Simulation summary

HSE06 gives KLiCdS2 in C2/m a calculated band-gap energy of 3.0 eV.
HSE06 predicts that Ba4In2Te2Se5 in P4/mbm has a calculated band-gap energy of 2.7 eV.